Computed values

Calculations on tetragonal BiSr2I [#141] with r2SCAN+rVV10 yield a G-modulus of 16 GPa and a Young's modulus of 41 GPa. With HSE06, as a correction to r2SCAN+rVV10, we obtain for the (100) monoclinic HgH3F3O surface [#11] an ionization energy (HSE06) of 9.62 eV and a HSE06 electron affinity of the most stable surface of 5.05 eV. With r2SCAN, we obtain for triclinic Al4LaC3N [#2] a D_calc of 4.40 g/cc, a ΔE vs. competing phases of 11 meV per atom and a crystal binding energy relative to isolated atoms of 5.70 eV atom⁻¹. With r2SCAN, we obtain for δ-Al3Ni2 a calculated bandgap of 0.00 eV. With r2SCAN+rVV10, we obtain for LiCaMg3N3 [R3m] a bulk modulus of 110 GPa. With r2SCAN+rVV10, we obtain for orthorhombic InLaSrS4 [#62] a ΔE vs. competing phases of 38 meV per atom. Calculations on the (-111) triclinic Ni7CoSi8 surface [#2] with the study of adsorption in HSE06+D4 (starting from r2SCAN's structures) yield an oxygen adsorption energy E_ads at the HSE06-D4 level of -1.66 eV. With r2SCAN, we obtain for trigonal Nb2HgBa3O9 [#164] a cell volume per atom of 14.9 A^3/atom.